When Co2Rh3Pt2 (space group Cmmm) is calculated with r2SCAN meta-GGA, the resistivity times mean free path along worst axis is 41.5 ×10⁻¹⁶ Ω m².
When LaMnGe3 (space group P6_3/mmc) is calculated with r2SCAN meta-GGA, the nearest neighbours (Ge–Ge) is 2.57 Å, the nearest neighbours (Mn–Ge) is 2.59 Å and the nearest neighbours (La–Ge) is 3.13 Å.